First-principles data

formula, space group, method, rigidity modulus [GPa], Young's modulus of elasticity [GPa]
ZrNi2ZnAl4, I4/mmm, r2SCAN, 87, 214
RhPdB, P2_1/m, r²SCAN+rVV10, 61, 167
CdBeGe2N4, I-4, r2SCAN, 99, 251
CaV3O8, C2/m, r2SCAN, 40, 102
perovskite TlCrO3, -, r²SCAN+U+rVV10, 92, 240
RhBi2, P21/c, r²SCAN+rVV10, 46, 119
Ba16LaMn7O32, C2/m, r²SCAN+U, 50, 129
ZrMn3Pd12, P4/mmm, r2SCAN, 63, 167
Ti3Nb2Ge3, P6_3/mcm, r2SCAN, 67, 175
CaTa2C3, P-3m1, r2SCAN, 156, 376
Sn5Se7, C2/m, PBEsol, 17, 46
AgIn31Te16Se32, Cm, r²SCAN+rVV10, 11, 27
Ga5SnSb3Te, P1, r²SCAN+rVV10, 31, 78
Sr3In4Pb, Cmcm, PBEsol, 23, 58
Pd3Sn2Sb, Pnma, r²SCAN+rVV10, 31, 85
Ho2Ni2Al, Immm, r2SCAN, 40, 106
CeGeSi, I4_1md, r2SCAN, 22, 59
ZrTaSb, I4/mmm, PBEsol, 45, 123
Ti8O13, R-3, r²SCAN+U+rVV10, 66, 175
HoCu2Ge2, I4/mmm, r2SCAN, 61, 156
manganese selenate, Pnma, r²SCAN+U+rVV10, 32, 82
Y12Si5S28, P1, r²SCAN+rVV10, 35, 91
Mg2Ta2O7, P2_1/c, r2SCAN, 42, 108
Ni2Si3, Pnma, r2SCAN, 72, 185
PbNd2Si2S8, Cc, r2SCAN, 17, 45
Bi4Ge3O12, I-43d, r2SCAN, 45, 108
A15 Nb3Au, -, r²SCAN+rVV10, 71, 190
Hg5TeSe4, I-4m2, r2SCAN, 13, 36
CeSnOS2, P4/nmm, r2SCAN, 32, 83
Hf4AuC2N, R-3m, r2SCAN, 131, 325
Fe31P, Fm-3m, r2SCAN, 64, 171
Cs2GaF5, Pnma, r²SCAN+rVV10, 21, 53